{"compound": "tetragonal YCo2Ge2", "space_group": "I4/mmm, No. 139", "method": "DFT (r2SCAN)", "density [g cm⁻³]": 7.53}
{"compound": "hexagonal TaReB", "space_group": "P-62m, No. 189", "method": "DFT (PBE)", "density [g cm⁻³]": 16.55, "ΔE vs. competing phases [meV/atom]": 29, "cohesive energy [eV atom⁻¹]": 7.96, "density of states at the Fermi level [per eV per atom]": 0.60}
{"compound": "tetragonal TaWSe", "space_group": "P4/nmm, No. 129", "method": "r2SCAN+rVV10", "density [g cm⁻³]": 13.38, "ΔE vs. competing phases [meV/atom]": 199, "cohesive energy [eV atom⁻¹]": 6.82, "density of states at the Fermi level [per eV per atom]": 0.53}
{"compound": "monoclinic Ca2MgSi2O7", "space_group": "P2_1/c, No. 14", "method": "DFT (r2SCAN)", "density [g cm⁻³]": 3.07, "ΔE vs. competing phases [meV/atom]": 20, "cohesive energy [eV atom⁻¹]": 6.15, "measured": "Ca2MgSi2O7 (akermanite, P-421m): density = 2.94 g/cm³ (from specific gravity)"}